Calculated properties

compound; symmetry; system; method; remark; result
freestanding (010)-oriented nonpolar Pbcn Hf0.5Zr0.5O2 thin film with a thickness of 6 cation layers; -; hkl relative to a 4.9 Å × 5.7 Å × 5.2 Å cell, alternating Hf and Zr cation planes, each surface covered with 2 H2O per 26 Å² cell; r²SCAN+rVV10; "not checked against measurements; it may have no barrier to the lower form; sensitive to the arrangement of H; only metastable; the k-mesh can miss a band edge"; "electron affinity (from the bulk band edge, face with the higher vacuum level) 1.66 eV; electron affinity (from the bulk band edge, face with the lower vacuum level) 1.08 eV"
gas-phase reaction NHNH → H2 + N2; -; -; ωB97M-V//PBE0-D3(BJ); not checked against measurements; reaction enthalpy at 298 K -189.1 kJ/mol
H-covered Si(001)-2×1; -; "band of the bend of SiH bonded to three Si (mixed with the rock of BH2 bonded to Ge and Si; the lower in wavenumber of 2 such; one mode per cell) at the reacting site after the step BH3(g) + H* → BH2* + H2(g) (at a surface Ge atom next to Si), 2.4 nm² cell"; r²SCAN+rVV10; the product may have lower forms; "harmonic wavenumber 609 cm-1; harmonic wavenumber with D in place of H 459 cm-1"
the reaction AlH2(N(CH3)2)* → AlH2* + N(CH3)2* on Al/Ir-terminated IrAl(110); -; -; harmonic transition-state theory on RPBE//rev-vdW-DF2; -; log10 of the reaction probability per collision from the gas (300 °C) 0.0
polar o-phase of Hf0.5Zr0.5O2 (Pca2₁); -; (001)-oriented film at +3% epitaxial strain, biaxial, one Hf16Zr16O64 special quasirandom structure, uniform switching in which polar layers become spacers and vice versa; r²SCAN+rVV10; -; "mean travel of the anions relative to the cations 0.490 Å; effective charge of an anion over its travel -1.82 e"
[Ru(C4H5O6)(H2O)4]2+ (solvent: water); -; "octahedral, doublet, ligand bound by 1 alcohol O and 1 carboxyl O, protonated at alcohol O and carboxyl O ×2; ligand, in any protonation state: L-tartrate"; B3LYP-D4/C-PCM with no outer waters; -; "O-H bond length of the most positive H 0.980 Å; zero-point energy 547.9 kJ/mol; coordination number of Ru 6"
amorphous InGaZnO4 with 6.9 OH per nm²; -; etch step *In + *OH + HCl(g) → *In-Cl + H2O(g) (HCl turning OH into H2O, with its Cl going to In), 1.16 nm² cell; r²SCAN+rVV10; "not checked against measurements; one patch of a glass that a learned potential made; the surface is metastable, as it has a lower form"; "adsorption energy before reaction (negative if bound) -0.48 eV; reaction energy (from the separated reactants to the separated products) -1.05 eV; reaction energy (from the separated reactants to the adsorbed products, before desorption) -1.53 eV; desorption energy of the gaseous product 0.48 eV"
α-aluminum oxide; -; carbon–gallium defect pair (CAl–GaAl), q = +1; r²SCAN; -; "Bader charge of O (one atom 2.7 Å from the defect's centre, the higher in value of 2 sorts there) -1.39 e; Bader charge of O (one atom 2.8 Å from the defect's centre) -1.61 e; Bader charge of Al (one atom 2.9 Å from the defect's centre) 2.52 e; Bader charge of Al (one atom 3.0 Å from the defect's centre) 2.52 e; Bader charge of O (one atom 3.1 Å from the defect's centre) -1.68 e; Bader charge of O (one atom 3.2 Å from the defect's centre) -1.65 e"
amorphous SiO2 with 4.1 OH per nm²; -; "(1-ethyl-1,4-cyclohexadiene)(ethylbenzene)ruthenium adsorbed on a full inhibitor layer of (dimethylamino)trimethylsilane (bound by SiMe3(NMe2) + H* → SiC3H9* + C2H7N; 2.8 per nm²), less one molecule per cell,, 1.45 nm² cell"; ωB97M-V//r²SCAN+rVV10; "not checked against measurements; one patch of a glass that a learned potential made; the slab has a lower form"; molecular adsorption energy (negative if bound) -0.97 eV
zinc-blende Ge0.5Si0.5; -; magnesium interstitial (Mg_i), ordered cell, defect charge +2, defect density 1e20 cm⁻³, scattering by free carriers not included; PBEsol (partly with r²SCAN force constants) + T-matrix and Boltzmann transport; "the same calculation in r2SCAN missed its lab check on dopants that give free carriers; the real, disordered material conducts heat much less well"; "reduction of the lattice thermal conductivity at 300 K 32 %; added thermal resistivity at 300 K 4.3 m K/kW"
4H-SiC; P63mc; F on C's site next to N on C's site, 4H polytype, charge +1, spin 1/2, on the hexagonal site of C and the quasi-cubic site of C, about C1 symmetry, nucleus: C with 4 Si at 1.88 Å, 4.93 Å from the atom with the most spin; DD-PBE0 on HSE06 geometries; this charge is never the stable one; "isotropic ¹³C hyperfine coupling a 31.9 MHz; axial ¹³C hyperfine coupling b (A∥ = a + 2b) 2.87 MHz; net spin on the atom (in its Voronoi cell) 0.034 electrons"
protonolysis reaction RhCl(CO)2(g) + N2H4(g) → Rh(NH2NH)(CO)2(g) + HCl(g); -; -; ωB97X-D3(BJ); -; "transition-state entropy at 298 K and 1 bar (relative to the separated reactants, singlet path, step 1 of 2) -192.9 J/(mol K); zero-point contribution to the transition-state enthalpy (relative to the separated reactants, singlet path, step 1 of 2) 7.6 kJ/mol"
unsupported 6-cation-layer (100) slab cleaved from ferroelectric o-HfO2 (Pca21); -; c as the polar axis, uptake of 1 H2O per surface in a 25 Å² cell; r²SCAN+rVV10; not checked against measurements; "surface stress along the cell's 5.01 Å edge (positive if tensile) -0.75 N/m; surface stress perpendicular to the cell's 5.01 Å edge (positive if tensile) -0.86 N/m; magnitude of the shear surface stress along the cell's 5.01 Å edge 1.94 N/m"
amorphous In-Ga-Zn oxide (In:Ga:Zn = 3:1:1); -; "In atom (with a share of the trapped electrons; neighbours O at 2.08, 2.14, 2.23 and 2.28 Å; nearest metal In at 2.76 Å; 2.11 Å from the defect) at an O vacancy holding one H (charge -1; as H on metal; the missing O was bonded to 2 In and 1 Zn; nearest metals In at 1.6 Å, In at 2.1 Å, In at 2.2 Å, Zn at 2.6 Å and Zn at 3.1 Å)"; LAK on r²SCAN geometries; "such values missed their lab check, which had only other elements; a learned potential made the glass; it may ionize in a larger cell; metals trap two of the electrons, and in HSE06 such forms are almost never as stable as charge +1"; "quadrupole coupling C_Q of ¹¹⁵In -255 MHz; field-gradient asymmetry η 0.06"
CCHCHCHCCHC_ads on ruthenium (10-11); -; -; rev-vdW-DF2; this method missed its lab check; formation energy (against CH4(g) and H2(g)) 5.30 eV
TiN (100), bare; -; "reaction Mo(MeCp)(CO)2(NO) → Mo(MeCp)(CO)2(NO)* (between the inhibitors; Mo(MeCp)(CO)2(NO) = dicarbonyl(methylcyclopentadienyl)(nitrosyl)molybdenum) at a full inhibitor layer of bis(dimethylamino)dimethylsilane (bound by SiMe2(NMe2)2 → SiC4H12N* + C2H6N*; 1.1 per nm²), cell footprint 1.78 nm²"; rev-vdW-DF2//r²SCAN+rVV10; not checked against measurements; reaction energy (from the separated reactants to the adsorbed products) -1.54 eV
gallium(III) arsenide (GaAs); -; iron-for-gallium substitution (FeGa), neutral defect with 5 unpaired electrons; HSE06 (partly with r²SCAN force constants) + T-matrix and Boltzmann transport; "the same calculation in r2SCAN missed its lab check; leaves out scattering by the defect's spin or reorientation; the change in the bonds probably reaches beyond the atoms calculated"; "threshold defect concentration (lowering the lattice thermal conductivity at 300 K by 10%) 4.5e+19 cm⁻³; threshold defect concentration (lowering the lattice thermal conductivity at 300 K by 50%) 6.2e+20 cm⁻³"
dissociative (e,2e) reaction of gas-phase InCl2(OCH2CF3) leading to neutral InCl2 and structurally rearranged OCH2CF3⁺; -; -; ωB97M-V//ωB97X-D3(BJ); not checked against measurements; thermochemical threshold energy at 0 K 10.93 eV
gas-phase ion-pair dissociation e⁻ + SiF3O → SiOF2⁺ + F⁻ + e⁻; -; -; CCSD(T)//ωB97X-D3(BJ); not checked against measurements; thermochemical threshold energy at 0 K 12.52 eV
Ni2LuSi2; I4/mmm; -; r²SCAN+SOC + Boltzmann transport; the same calculation in r2SCAN missed its lab check; "phonon-limited resistivity at 373 K (along a) 26.6 μΩ cm; phonon-limited resistivity at 373 K (along c) 14.8 μΩ cm; phonon-limited resistivity at 373 K (averaged over directions) 21.0 μΩ cm"
Ni2ScSi2; I4/mmm; -; r²SCAN+SOC; not checked against measurements; "Fermi surface area summed over both spins 33.4 Å⁻²; mean Fermi velocity 4.84 ×10⁵ m/s; density of states at the Fermi level 0.680 states/(eV atom)"
gas-phase dissociative electron attachment e⁻ + Te(SiMe3)F → Te(SiMe3) + F⁻; -; -; ωB97M-V//ωB97X-D3(BJ); not checked against measurements; thermochemical threshold energy at 0 K 0.07 eV
pristine Mo(110); -; "reaction Mo(cht)(CO)3 → Mo(cht)(CO)2* + CO* (Mo(cht)(CO)3 = tricarbonyl(cycloheptatriene)molybdenum) at a full inhibitor layer of pyridine (bound by pyridine → C5H4N* + ½ H2; 4.6 per nm²), cell footprint 1.54 nm²"; r²SCAN+rVV10; "not checked against measurements; a spectator ligand has slipped on or left its metal; the inhibitors move aside, over an unknown barrier"; reaction energy (from the separated reactants to the adsorbed products) -1.03 eV
Cu4TlS3; P4/mmm; cell and coordinates from the r²SCAN meta-GGA; HSE06 + Boltzmann transport with a constant relaxation time; "the same calculation in r2SCAN missed its lab check on Hall coefficients for a constant mean free path; so anisotropic that a polycrystal's value can lie far from the mean"; "ordinary weak-field Hall coefficient at 295 K (negative if electron-like) (field along a) 1.93 ×10⁻¹⁰ m³/C; ordinary weak-field Hall coefficient at 295 K (negative if electron-like) (field along c) 5.14 ×10⁻¹⁰ m³/C; ordinary weak-field Hall coefficient at 295 K (negative if electron-like) (averaged over directions) 3.00 ×10⁻¹⁰ m³/C"
the gas-phase dissociation GaCpMe → GaCp + CH3; -; -; r²SCAN-D4//ωB97X-D3(BJ); not checked against measurements; bond dissociation energy at 0 K 0.27 eV
methylated silica glass (SiCOH) with three Si atoms per methyl group (simulation cell Si30C10O55H30); -; reaction Si-CH3 + NH3 → Si-NH2 + CH4 of one molecule with one Si-CH3 bond, one site picked for a low-lying TS, d(Si–C) = 1.83 Å, attacked Si bound to 3 O + 1 C, leaving C to 3 H + 1 Si, ∠Si–C–X = 110°, 111°, 112°; PBE0-D3(BJ) on r²SCAN+rVV10 geometries; the glass is a bond-switching model; "calculated gap of the cell at Γ (before the molecule comes) 8.00 eV; calculated gap of the cell at Γ (with the molecule beside it, before it reacts) 7.13 eV; calculated gap of the cell at Γ (at the transition state) 5.83 eV; calculated gap of the cell at Γ (in the product) 6.77 eV"
neutral loss of OH on electron ionization of gaseous BCl(OH) (products: BCl⁺ + OH + 2 e⁻); -; -; PBE0-D3(BJ)//ωB97X-D3(BJ); not checked against measurements; thermochemical threshold energy at 0 K 14.53 eV
amorphous In-Ga oxide (In:Ga = 3:1); -; O atom (neighbours Ga at 1.85 Å (which has 4 O), In at 2.11 Å (6 O), In at 2.20 Å (6 O)), defect-free, quenched sample 3, 1 eV broadening, energy scale calibrated to ZnO's measured peak; r²SCAN with half a core hole; "such values missed their lab check; a learned potential made the glass"; "onset of the O K-edge absorption (where the cross-section reaches 0.25 Mb) 531.64 eV; centroid of the O K-edge absorption (over 528 to 548 eV) 538.53 eV; peak energy of the O K-edge absorption (1st of 2 peaks) 533.7 eV; peak energy of the O K-edge absorption (2nd of 2 peaks) 540.5 eV"
gadolinium-doped Hf0.5Zr0.5O2 in the polar Pca2_1 phase, Gd on 6.25% of cation sites with compensating V_O on 1.56% of O sites; -; stress-free, single Hf15Zr15Gd2O63 special quasirandom structure, collective polarization reversal through the nonpolar tetragonal intermediate; GGA-PBEsol; "the same calculation in r2SCAN+rVV10 missed its lab check; the tetragonal structure is distorted; real films switch at far lower fields"; "intrinsic coercive field from the path's steepest slope (forward) 11.2 MV/cm; intrinsic coercive field from the path's steepest slope (backward) 7.7 MV/cm"
gas-phase ion-pair formation e⁻ + CuCl(vtms) → CuCl⁻ + SiMe3(vinyl)⁺ + e⁻; -; vtms: vinyltrimethylsilane; PBE0-D3(BJ)//ωB97X-D3(BJ); not checked against measurements; thermochemical threshold energy at 0 K 9.39 eV
solid Zr2(thd)2(OiPr)6; -; molecular crystal, space group P-1, 1 formula unit per primitive cell, an ordered model of a disordered crystal; r²SCAN+rVV10//rev-vdW-DF2; "the same calculation in rev-vdW-DF2 missed its lab check on differences between like compounds; melting and decomposition are ignored; a very soft mode may overstate the entropy and pressure"; "log10 of the vapor pressure in Pa (25 °C) -12.5; log10 of the vapor pressure in Pa (150 °C) -2.0; log10 of the vapor pressure in Pa (200 °C) 0.6; log10 of the vapor pressure in Pa (250 °C) 2.7; sublimation temperature at a vapor pressure of 1 Torr 509 K"
Re2LaSi2; Imma; structure optimized with r2SCAN, axes chosen so that c > b > a; HSE; -; "product ρλ of resistivity and mean free path (constant mean free path, along a) 20.9 ×10⁻¹⁶ Ω m²; product ρλ of resistivity and mean free path (constant mean free path, along b) 29.7 ×10⁻¹⁶ Ω m²; product ρλ of resistivity and mean free path (constant mean free path, along c) 131 ×10⁻¹⁶ Ω m²; product ρλ of resistivity and mean free path (constant mean free path, from the conductivity's mean over directions) 33.7 ×10⁻¹⁶ Ω m²"